DFT results

* PdCoV6 in Pm-3: mBEEF (remark: doubtful: it includes the strain energy of another functional's geometry) energy relative to the composition-weighted average of V3Co and V3Pd in their Pm-3n forms 16.14 meV per atom